DFT results

substrate-free Hf0.5Zr0.5O2 film 8 cation layers thick, cut parallel to the (011) plane of the monoclinic P21/c crystal, planes occupied alternately by Hf and Zr, each termination modified by 1 × (2 N instead of 3 O) in a 38 Å² cell by r2SCAN+rVV10 (remark: not checked against measurements) => interlayer spacing between cation layers 7 and 8 (numbered from the surface with the higher vacuum level) 1.382 Å
polar o-phase (Pca21) HfO2 (011) film with 8 layers of metal ions and vacuum on both sides, c as the polar axis, unpassivated by r2SCAN+rVV10 (remark: not checked against measurements; it may have no barrier to the lower form; only metastable) => cation interlayer distance d_7,8, counted from the positive polar face 1.459 Å